Simulation summary

elementary step cyclo[CH<sub>2</sub>CH<sub>2</sub>CHCHCH]* → CpH* + H* over Ru(10-15) / rev-vdW-DF2 (remark: not checked against measurements) / reaction energy E<sub>rxn</sub>, non-interacting separate adsorbates -0.49 eV
the first transition state in the aqueous cleavage of the Si-H bond of SiH(SiH3)2-H (a cluster model of silicon) by water, 4 further explicit waters, in pure water, associative path; at this point: Si-O forms and 2 H transfers / ωB97M-V/SMD//B3LYP-D4 / Si–H(leaving group) Wiberg bond index 0.91 / q<sub>IAO</sub>(central Si) 0.37 e / IAO-derived partial atomic charge on the H being displaced -0.16 e / bond order (Wiberg) of the nascent Si–O bond 0.30
wurtzite AlN with B on 8.33% of the cation sites, (0001) film at -3% biaxial strain, one quasi-random Al44B4N48 cell / r2SCAN+rVV10 / ECN(Al) 4.0 / average bond distance of Al to its bonded neighbors 1.854 Å / ECN(B) 3.9 / average bond distance of B to its bonded neighbors 1.630 Å / ECN(N) 3.8 / average bond distance of N to its bonded neighbors 1.822 Å
ZrO<sub>2</sub> in the tetragonal P42/nmc structure with Be replacing 3.12% of the cations, charge-balanced by vacancies on 1.56% of the O sites, clamped to the polar phase's (111) plane at -2% biaxial strain, in its own lowest orientation, one quasi-random Zr31BeO63 cell / r2SCAN+rVV10 / average volume per cation 33.34 Å³ / (σ<sub>xx</sub> + σ<sub>yy</sub>)/2 with z along the plane normal, tensile positive -2.2 GPa
surface reaction SiI<sub>3</sub>N(C(CH<sub>3</sub>)(NCH(CH<sub>3</sub>)<sub>2</sub>))(CH(CH<sub>3</sub>)<sub>2</sub>)(ads) → SiI<sub>2</sub>N(C(CH<sub>3</sub>)(NCH(CH<sub>3</sub>)<sub>2</sub>))(CH(CH<sub>3</sub>)<sub>2</sub>)(ads) + I(ads) on CoSi<sub>2</sub>(111) (Si termination) / RPBE//rev-vdW-DF2 / apparent activation energy relative to the gas-phase reactant 1.63 eV
gaseous CuI, name: copper monoiodide / binary-encounter-Bethe (BEB) theory on Hartree-Fock orbitals with an ωB97M-V threshold (remark: not checked against measurements; its ionization threshold is unsure; Hartree-Fock's electronic state may differ from DFT's) / total electron impact ionisation cross-section at 70 eV 9.14 Å² / total electron impact ionisation cross-section at 100 eV 8.60 Å² / total electron impact ionisation cross-section at 200 eV 6.81 Å² / total electron impact ionisation cross-section at 500 eV 4.21 Å² / total electron impact ionisation cross-section at 1000 eV 2.65 Å²
Co substituting for Si at the coincidence interface of B20 CoSi(001) with Ti(0001), one antisite atom per 1.15 nm², matched at 6:15 surface cells, rotated by 0°, Ti strained by 3.4% and -0.5% / RPBE (remark: not checked against measurements; an idealized interface, with no sites tried inside the Ti; the partner has distorted; a lower structure may exist; the interface was relaxed in a higher electronic state) / solute binding energy at the most stable site relative to a substitutional site in bulk CoSi, negative if bound -0.56 eV
the reaction CN* → C* + N* on Rh(111) precovered with 5.0 CH3C per nm², 1.01 nm² cell / r2SCAN+rVV10//rev-vdW-DF2 (remark: the same calculation in rev-vdW-DF2 missed its lab check on clean surfaces' barriers; the barrier may be too low, as DFT didn't follow the whole path; the slab's lower magnetic state isn't used) / activation barrier relative to the adsorbed reactant 1.91 eV / reverse activation barrier from the separately adsorbed products 2.07 eV / ΔE<sub>a</sub>,app (covered − clean), with gas-phase reference states 0.39 eV
Hf1 Te3 (P2<sub>1</sub>/m), r2SCAN structure, axes b < a < c / r2SCAN with spin–orbit coupling (remark: without dispersion, so weakly bound layers or chains may lie too far apart) / average carrier speed at the Fermi level 6.68 ×10⁵ m/s
Ruddlesden-Popper Sr3Ti2O7 with 4 Ba for Sr in 2 formula units, lowest arrangement found, stress-free, space group Fmm2 / r2SCAN+rVV10 (remark: not checked against measurements) / max. O displacement from ideal site 0.12 Å
Fe adatom on a free-standing 1H-WSe<sub>2</sub> monolayer with a nearest-neighbour Se divacancy in the top layer / r2SCAN+rVV10 (remark: not checked against measurements) / out-of-plane diffusion barrier across the sheet from the top side, from the landing site 2.95 eV / E<sub>b</sub>(bottom→top) through the sheet, referenced to the landing site 0.60 eV
Al substitutional at the S site of freestanding single-layer 2H-MoS<sub>2</sub> / r2SCAN+rVV10 with spin–orbit coupling (remark: such values missed their lab check) / transition level ε(0/+) measured from the VBM 0.19 eV / transition level ε(0/+) measured down from the CBM 1.53 eV / (+1/0) charge transition level relative to the vacuum level -5.93 eV / transition level ε(-/0) measured from the VBM 1.32 eV / transition level ε(-/0) measured down from the CBM 0.41 eV / (0/-1) charge transition level relative to the vacuum level -4.81 eV
Br-loss channel forming MoBr(CO)₃⁻ in DEA to gaseous MoBr₂(CO)₃ / PBE0-D3(BJ)//ωB97X-D3(BJ) (remark: not checked against measurements; a ground state's spin is unsure) / 0 K thermochemical limit for the reaction -0.90 eV
Ni1 Si2 (Fm-3m), point defect V<sub>Si</sub> / r2SCAN + dilute-defect thermodynamics (remark: this method missed its lab check on diffusion in compounds; which defect holds an off-stoichiometry is unsure) / effective formation energy at 300 °C in the stoichiometric crystal 0.61 eV / effective formation energy at 300 °C with 0.2 at.% excess Ni 0.16 eV / effective formation energy at 300 °C with 0.2 at.% excess Si 0.90 eV
α-Mg / PBEsol + Boltzmann transport with electron-phonon scattering / electron-phonon resistivity at 295 K along [100] 3.95 uOhm cm / c-axis phonon-limited resistivity at 295 K 3.35 uOhm cm / phonon-limited electrical resistivity at 295 K from the direction-averaged conductivity 3.73 uOhm cm / carrier mean free path of the electrons at 295 K, as the ρλ product over the electron-phonon resistivity 25.2 nm
gas-phase EI fragmentation pathway SnCl(NH<sub>2</sub>) + e⁻ → Sn(NH<sub>2</sub>) + Cl⁺ + 2e⁻ / r2SCAN-D4//ωB97X-D3(BJ) (remark: not checked against measurements) / 0 K thermochemical limit for the reaction 17.16 eV
an isolated pair of neutral Fe and La atoms, lowest electronic state found, spin-unrestricted / scalar-relativistic r2SCAN / net number of unpaired spins at a separation of 0.3 Å 3 / net number of unpaired spins at a separation of 0.35 Å 1 / net number of unpaired spins at a separation of 0.4 Å 1 / net number of unpaired spins at a separation of 0.45 Å 3 / net number of unpaired spins at a separation of 0.5 Å 3 / net number of unpaired spins at a separation of 0.6 Å 1
the gas-phase addition Ta((CH3)3CN)(N(CH3)2)3 + HI → Ta((CH3)3CNH)(N(CH3)2)3I / ωB97M-V//ωB97X-D3(BJ) (remark: not checked against measurements) / heat of reaction ΔH at 298 K -145.3 kJ mol⁻¹ / reaction Gibbs free energy (T = 100 °C, p = 1 bar) -87.6 kJ mol⁻¹ / reaction Gibbs free energy (T = 200 °C, p = 1 bar) -72.1 kJ mol⁻¹ / reaction Gibbs free energy (T = 300 °C, p = 1 bar) -56.7 kJ mol⁻¹ / reaction Gibbs free energy (T = 400 °C, p = 1 bar) -41.3 kJ mol⁻¹
monoclinic P21/c Hf<sub>0.5</sub>Zr<sub>0.5</sub>O<sub>2</sub> doped with 6.25% Ce on the cation sites, clamped to the polar phase's (001) plane at +2% biaxial strain, in its own lowest orientation, one quasi-random Hf15Zr15Ce2O64 cell / DFT (r2SCAN) (remark: not checked against measurements) / mean static dielectric constant at fixed strain 19.8 / clamped static ε<sub>⊥</sub> with the long axis and the twofold axis in-plane 22.3 / mean electronic dielectric constant 4.81 / lowest principal static κ at fixed strain 16.8 / median principal value of the static relative permittivity tensor, constant strain 20.1 / maximum principal value of the clamped static dielectric tensor (constant strain) 22.4
initially bare amorphous HfO2, after adsorbing 2.5 HCl per nm², 1.20 nm² cell / r2SCAN+rVV10 (remark: a rebuilt layer, which a real surface needn't reach; from a provisional projection; one patch of a glass that a learned potential made) / mean ICOHP of the intact O–Hf back bonds before modification, for surface O bonded to 1 H of the added atoms -6.85 eV / avg. ICOHP (O–Hf back bonds, intact), after modification, surface O bound to 1 added H -4.34 eV
bare Mo(110), methanesulfonic acid adsorbed, 1.12 nm² cell / rev-vdW-DF2//r2SCAN+rVV10 (remark: this method missed its lab check on desorption; a lower, reacted state exists) / E<sub>ads</sub> of the molecule (negative = bound) -0.99 eV
bare W(110), reaction MoCl5 → MoCl4* + Cl* at a full inhibitor layer of thiophene (bound by thiophene → C4H4S*; 2.7 per nm²), 1.48 nm² cell, gas at 10 Pa / transition-state theory on r2SCAN+rVV10 (remark: not checked against measurements; from a constrained structure, not a true saddle; the adsorbed precursor is ionized, so this holds only at about one per cell; the product can fall back, so it assumes a further step that takes 1 s; with estimated vibrations) / log10 of the net rate per site in s⁻¹ at 250 °C, for this reaction in the absence of competing ones 0.3 / log10 of the net rate per site in s⁻¹ at 400 °C, for this reaction in the absence of competing ones 0.0 / log10 of the net rate per site in s⁻¹ at 550 °C, for this reaction in the absence of competing ones -2.0
the reaction Al(C2H5)3Cl* + Rh(PF3)2* → Al(C2H5)2Cl* + Rh(C2H5)(PF3)2* on Al/Rh-terminated RhAl(110) / optB88-vdW//rev-vdW-DF2 (remark: the same calculation in rev-vdW-DF2 missed its lab check; only an estimate, as no saddle converged; further bonds break past the saddle) / transition-state energy relative to the separately adsorbed reactants 1.04 eV
amorphous InGaO_x (In/Ga = 1/2), O atom (bonded to 3 Ga; 3.30 Å from the defect) at interstitial H (charge +1; as a hydroxyl; nearest metals Ga at 2.5 Å, Ga at 2.5 Å, Ga at 2.7 Å, Ga at 3.3 Å and Ga at 3.5 Å) / LAK on r2SCAN geometries (remark: such values missed their lab check; a learned potential made the glass) / ¹⁷O quadrupole coupling constant (C_Q) -5.81 MHz